When the (101) surface of YSeF (P4/nmm) (10.1 Å film) is calculated with HSEsol, the ionisation energy is 4.88 eV. When the (110) surface of Sr2CaBN3 (No. 123) (d_slab = 5.2 Å) is calculated with HSE, the ionisation energy is 3.24 eV. We ran r2SCAN+D3(BJ)-ATM on the (11-20) surface of ordered Mg0.4Cd0.2Zn0.4Se (No. 160) (d_slab = 8.2 Å) and found that its ionisation energy is 6.09 eV. We ran r²SCAN on the (110) surface of CdSiP2 (I-42d) (10.0 Å film) and found that its ionisation energy is 5.64 eV. We ran r²SCAN on the (001) surface of TlCl (Fm-3m) (9.5 Å film) and found that its ionisation energy is 5.71 eV. When the (001) surface of AuCuSeS3 (No. 11) (d_slab = 15.3 Å) is calculated with r²SCAN, the ionisation energy is 5.17 eV. When a sheet of WSSe (Pmma) (4 layers) is calculated with HSE12s, the ionisation energy is 5.35 eV. We ran optB88-vdW on the (010) surface of strontium tungsten oxide (SrWO4) (No. 36) (d_slab = 14.5 Å) and found that its ionisation energy is 7.07 eV. We ran HSE on the (11-20) surface of YAgSe2 (No. 164) (d_slab = 8.0 Å) and found that its ionisation energy is 5.94 eV. When the (010) surface of IrSbP (No. 14) (d_slab = 6.2 Å) is calculated with HSE, the ionisation energy is 5.27 eV. When the (11-20) surface of ordered Cd0.25Hg0.75S0.5Te0.5 (No. 160) (d_slab = 4.4 Å) is calculated with GGA-PBEsol, the ionisation energy is 5.34 eV. We ran r2SCAN+D3(BJ)-ATM on the (100) surface of Cs2IrClBr5 (No. 107) (d_slab = 11.0 Å) and found that its ionisation energy is 6.11 eV. When a 2D slab of In3Ga3SSe5 (No. 8) (1 layer thick) is calculated with DFT-LDA, the ionisation energy is 5.88 eV. We ran HSE on the (11-20) surface of RbNbCl6 (No. 166) (d_slab = 19.2 Å) and found that its ionisation energy is 8.27 eV. When the (110) surface of Na5H4F (No. 12) (d_slab = 9.5 Å) is calculated with r²SCAN, the ionisation energy is 4.32 eV. When the (110) surface of Rb2VF2Cl4 (No. 12) (d_slab = 16.8 Å) is calculated with HSE, the ionisation energy is 7.61 eV.